Simulation summary

[DFT-r2SCAN] Ba₃Al₇ [Cmcm, #63]: density = 3.38 g/cm³, cohesive energy = 3.37 eV/atom, states at Fermi level = 0.616 per eV per atom
[DFT-PBE] Cs₂MnCl₆ [Fm3̄m, #225]: density = 3.04 g/cm³, energy above competing phases = -95 meV/atom, cohesive energy = 3.06 eV/atom
[DFT-r2SCAN] HfOsSi [Ama2, #40]: density = 14.10 g/cm³, energy above competing phases = 13 meV/atom, cohesive energy = 7.28 eV/atom, states at Fermi level = 0.34 per eV per atom
[DFT-r2SCAN] MgCN₂ [I4̄2d, #122]: density = 3.51 g/cm³, energy above competing phases = 570 meV/atom, cohesive energy = 4.91 eV/atom
[r²SCAN+rVV10] NaRuO₃ [C2/m, #12]: density = 4.33 g/cm³, cohesive energy = 4.63 eV/atom
[r²SCAN+rVV10] NSF [P1, #1]: density = 2.10 g/cm³, energy above competing phases = 276 meV/atom, cohesive energy = 3.42 eV/atom; vs lab value: NSF (tetragonal, P-421c): density 2.326 g/cm³ (293 K)
[r²SCAN+D4] PCl9 [P-421m]: density = 2.01 g/cm³, energy above competing phases = 4 meV/atom
[DFT-r2SCAN] ThAl₄C₄ [I4/m, #87]: density = 5.72 g/cm³, energy above competing phases = -28 meV/atom, cohesive energy = 5.98 eV/atom
[DFT-r2SCAN] Na₂AlSi₃O₈(OH) [P1̄, #2]: density = 2.53 g/cm³, energy above competing phases = -2 meV/atom, cohesive energy = 5.73 eV/atom; vs lab value: density 2.51 g/cm³ (ussingite, calculated from X-ray cell)
[DFT-r2SCAN] CsCrCl₃ [Pm3̄m, #221]: density = 3.77 g/cm³, energy above competing phases = 13 meV/atom, cohesive energy = 3.42 eV/atom, states at Fermi level = 0.18 per eV per atom
[DFT-PBE] Sc₂NiB₆ [P4/mbm, #127]: density = 4.14 g/cm³, energy above competing phases = 52 meV/atom, cohesive energy = 6.22 eV/atom, states at Fermi level = 0.31 per eV per atom
[r²SCAN+U] Mn₃VO₆ [P3̄m1, #164]: density = 4.59 g/cm³, states at Fermi level = 0.20 per eV per atom
[DFT-r2SCAN] NdZnSbO [P4/nmm, #129]: density = 6.94 g/cm³, energy above competing phases = -47 meV/atom
[DFT-PBE] Li₂Sc₃Pd₃ [P4mm, #99]: density = 5.34 g/cm³, energy above competing phases = 50 meV/atom, cohesive energy = 3.96 eV/atom, states at Fermi level = 0.55 per eV per atom
[r²SCAN+D3] TeSe₂ [P2, #3]: density = 5.15 g/cm³, energy above competing phases = 40 meV/atom
[DFT-PBE] LiRh₂Si₂ [P4/mbm, #127]: density = 6.55 g/cm³, energy above competing phases = -44 meV/atom, cohesive energy = 5.19 eV/atom, states at Fermi level = 0.24 per eV per atom
[DFT-r2SCAN] IrCu₃Al₄ [P4/mmm, #123]: density = 7.80 g/cm³, cohesive energy = 4.58 eV/atom, states at Fermi level = 0.19 per eV per atom
[DFT-PBE] CsSbCl6 [R-3]: density = 2.79 g/cm³, energy above competing phases = 14 meV/atom, cohesive energy = 2.61 eV/atom
[DFT-r2SCAN] RaMo3Sb3 [P63/m]: density = 7.54 g/cm³, energy above competing phases = 29 meV/atom, cohesive energy = 4.05 eV/atom, states at Fermi level = 0.76 per eV per atom
[r²SCAN+U+rVV10] NaCrPO₄ [C2/c, #15]: density = 3.52 g/cm³
[DFT-r2SCAN] KBa2FeSe4 [I-42m]: density = 4.71 g/cm³, energy above competing phases = 139 meV/atom, cohesive energy = 3.98 eV/atom
[DFT-r2SCAN] RhCdPb [Pnma]: density = 11.45 g/cm³, energy above competing phases = 56 meV/atom, cohesive energy = 3.21 eV/atom, states at Fermi level = 0.44 per eV per atom
[DFT-r2SCAN] BaRuP [P4/nmm, #129]: density = 5.43 g/cm³, energy above competing phases = -16 meV/atom, cohesive energy = 4.89 eV/atom, states at Fermi level = 0.58 per eV per atom
[DFT-r2SCAN] LiCaSb [F4̄3m, #216]: density = 3.13 g/cm³, energy above competing phases = 114 meV/atom, cohesive energy = 3.07 eV/atom